compound & symmetry & case & method & result \\
\hline
MoTiSiGe3 & C2 & -2.25% biaxial strain in the (010) plane, other dimensions held & PET-MAD-S 1.6 (machine-learned potential) & strain-induced change in total energy 21.28 meV per atom; ⟨σ$_{∥}$⟩ (tension positive) -10.84 GPa \\
W$_{2}$Mo$_{2}$Te$_{5}$Se$_{3}$ & Pm, No. 6 & - & optB88-vdW & V/N 25.2 Å³ per atom \\
Pb6HfO8 & Fm-3m & - & DFT (r2SCAN) & formation energy from the elements -1.55 eV atom⁻¹ \\
BeCdHg$_{2}$Te$_{4}$ & P$\bar{4}$2m, No. 111 & - & revTPSS & harmonic average of the effective mass of holes over crystal directions 0.150 m₀ \\